wurtzite BP (P63mc) / MACE-MPA-0+D3(BJ) (machine-learned potential) / elastic constant C44 81.66 GPa
ZrPd3Si3Ge (Pm, no. 6) / PET-MAD-S 1.6 (machine-learned potential) / formation energy -0.42 eV per atom
Cs4ClBr3 (Cmmm, no. 65), -1.5% biaxial strain in the (001) plane / HSE06@PBE / calculated band gap 5.55 eV
TaVN2 (tantalum vanadium nitride) (P-6, no. 174), +1.5% uniaxial strain along [1-100] / SevenNet-0 (machine-learned potential) / energy relative to the unstrained cell 0.322 meV/atom / uniaxial stress, positive in tension 0.515 GPa
VSi (vanadium silicide) (Cmmm, no. 65) / PET-OMAD-S (machine-learned potential) / volume 12.6 Å³ per atom
cadmium(II) chloride (R-3m, no. 166) / PBE+D3(BJ) (remark: without LO-TO splitting) / highest zone-center phonon frequency 222 cm⁻¹
Al3NAs2 (P3m1, no. 156) / TPSS (remark: doubtful: it includes the strain energy of another functional's geometry) / formation energy -0.42 eV per atom
CuSbF2Br2 (P4mm, no. 99) / PBE+D3 (remark: doubtful: it includes the strain energy of another functional's geometry) / formation energy -1.19 eV per atom